Simulation summary

Crystal  Theory  Remark  Permanent dipole moment [D]  HOMO energy level [eV]  Computed H-L gap [eV]  Zero-point vibrational energy [kJ mol⁻¹]  Standard entropy S° at 298 K [J/(mol K)]  Harmonic ν̃ of the most intense IR band [cm-1]
gaseous [MoF4]2  PBE0-D3(BJ)  a ground state's spin is unsure  0.01  -7.79  4.39  47.1  510  720